First-principles data

Re(0001)–1L-BiOCl interface by r2SCAN+rVV10 with HSE06 band edges (remark: this method failed a lab check: a barrier's change between two contacts, against spectra) -> electron barrier -0.415 eV
interface between Al and AlGaN2(10-10) by r2SCAN with HSE06 band edges (remark: this method failed its lab check) -> electron barrier 1.39 eV, hole barrier 2.79 eV
tetragonal NbP(001) contact to tetragonal Sr2ZnN2(001) by r2SCAN+rVV10 with HSE06 band edges (remark: this method failed a lab check: a barrier's change between two metals on one substrate) -> electron barrier 1.27 eV, hole barrier 0.35 eV
interface between HfC and InGaAs2(001) by r2SCAN with HSE06 band edges (remark: this method failed a lab check: a barrier's change between two contacts on one III–V crystal; this method failed a lab check: a barrier's change between two nitrides or other such compounds on Si or Ge) -> electron barrier -0.46 eV, hole barrier 0.98 eV
interface between Zn(0001) and α-cristobalite-type SiO2(001) by r2SCAN+rVV10 with HSE06 band edges -> electron barrier 2.22 eV
rhombohedral Ni3C(01-12) contact to orthorhombic SnS(100) by r2SCAN+rVV10 with HSE06 band edges (remark: this method failed a lab check: a barrier's change between two metals on one substrate) -> electron barrier 0.24 eV
HfN(100)–1L-Bi2Te3 interface by r2SCAN+rVV10 with HSE06 band edges (remark: this method failed a lab check: a barrier's change between two contacts, against spectra) -> electron barrier -1.22 eV, hole barrier 1.658 eV
hexagonal TaSi2(10-10) contact to cubic CsPbF3(110) by r2SCAN+rVV10 with HSE06 band edges (remark: this method failed a lab check: a barrier's change between two metals on one substrate) -> electron barrier 0.70 eV
Ta(100)–1L-BiOI interface by r2SCAN+rVV10 with HSE06 band edges (remark: the sheet didn't stay whole; this method failed a lab check: a barrier's change between two contacts, against spectra) -> electron barrier -0.282 eV
Fd-3m HfW2(110) on I-43d Bi4Si3O12(110) by r2SCAN+rVV10 with HSE06 band edges (remark: this method failed a lab check: a barrier's change between two metals on one substrate) -> electron barrier 1.76 eV
interface between Ba and Ga2AsP(110) by r2SCAN with HSE06 band edges (remark: this method failed a lab check: a barrier's change between two contacts on one III–V crystal; this method failed a lab check: a barrier's change between two nitrides or other such compounds on Si or Ge) -> electron barrier 1.40 eV, hole barrier 0.40 eV
tetragonal TaRu(101) contact to cubic PbTe(100) by r2SCAN+rVV10 with HSE06 band edges (remark: this method failed a lab check: a barrier's change between two metals on one substrate) -> electron barrier -0.10 eV, hole barrier 0.30 eV
amorphous AlNbO4 on monolayer WSe2 by r2SCAN with hybrid band edges (remark: a learned potential made the glass; this method failed its lab check) -> electron barrier 0.087 eV
interface between PtSn4 and CdS(0001) by r2SCAN with HSE06 band edges (remark: this method failed its lab check) -> electron barrier -0.09 eV
cubic HfN(100) contact to tetragonal BiOF(001) by r2SCAN+rVV10 with HSE06 band edges (remark: this method failed a lab check: a barrier's change between two metals on one substrate) -> electron barrier 0.15 eV
I4/mmm In(101) on P21/c Bi2O3(010) by r2SCAN+rVV10 with HSE06 band edges (remark: this method failed a lab check: a barrier's change between two metals on one substrate) -> electron barrier 0.43 eV